Computed values

r2SCAN+rVV10 run on CaSrIBr3 in Pc, monoclinic finished: magnetic moment per atom = 0.0 μ_B/atom
r2SCAN run on Na3Nb2O14P3 in Cc, monoclinic finished: magnetic moment per atom = 0.0 μ_B/atom
r2SCAN run on Tl8B2Se6BrCl in P3m1, trigonal finished: magnetic moment per atom = 0.0 μ_B/atom
r2SCAN run on BeTiB4 in Immm, orthorhombic finished: magnetic moment per atom = 0.0 μ_B/atom
r2SCAN+rVV10 run on Bi2TlRh3 in P6/mmm, hexagonal finished: magnetic moment per atom = 0.0 μ_B/atom
r2SCAN+rVV10 run on AuBaH in P-6m2, hexagonal finished: magnetic moment per atom = 0.0 μ_B/atom
r2SCAN run on Al4MgCa in F-43m, cubic finished: magnetic moment per atom = 0.0 μ_B/atom
HSE06 run on CuLa4LiO8 in Cmmm, orthorhombic finished: magnetic moment per atom = 0.0 μ_B/atom
PBEsol run on Fe2HgS2 in I4/mmm, tetragonal finished: magnetic moment per atom = 0.0 μ_B/atom
optB86b-vdW run on thallous fluoride in Fm-3m, cubic finished: magnetic moment per atom = 0.0 μ_B/atom
LDA run on BeVO6P in P1, triclinic finished: magnetic moment per atom = 0.0 μ_B/atom
r2SCAN run on Cd3Ca in Pm-3m, cubic finished: magnetic moment per atom = 0.0 μ_B/atom
PBE0 run on NaCON in R-3c, rhombohedral finished: magnetic moment per atom = 0.0 μ_B/atom
r2SCAN+rVV10 run on LiGe2SbO6 in C2/c finished: magnetic moment per atom = 0.0 μ_B/atom
r2SCAN+rVV10 run on Ga4GeSiS4 in R3m, rhombohedral finished: magnetic moment per atom = 0.0 μ_B/atom
r2SCAN run on ZnCuBa3Sb3 in Amm2, orthorhombic finished: magnetic moment per atom = 0.0 μ_B/atom
r2SCAN+rVV10 run on GaCu3Te2I2 in P-4m2, tetragonal finished: magnetic moment per atom = 0.0 μ_B/atom
r2SCAN+rVV10 run on WCaP2 in P6_3/mmc, hexagonal finished: magnetic moment per atom = 0.0 μ_B/atom
LDA run on BiSr in Pm-3m, cubic finished: magnetic moment per atom = 0.0 μ_B/atom
r2SCAN+rVV10 run on Ru2LaGe2 in I4/mmm, tetragonal finished: magnetic moment per atom = 0.0 μ_B/atom
PBEsol run on GaIr3YSi in C2/m, monoclinic finished: magnetic moment per atom = 0.0 μ_B/atom
r2SCAN+rVV10 run on NbLiNa2Se4 in C2, monoclinic finished: magnetic moment per atom = 0.0 μ_B/atom
r2SCAN+U run on CrLi5F7 in P1, triclinic (remark: the magnetic order is undecided) finished: magnetic moment per atom = 0.3 μ_B/atom
r2SCAN run on SnPtMg in P-62m, hexagonal finished: magnetic moment per atom = 0.0 μ_B/atom